Simulation summary

At the r²SCAN+U level, Ba₂Mn₂PO₃F₇ (space group P2₁/c, #14) shows a calculated smallest direct gap of 4.28 eV.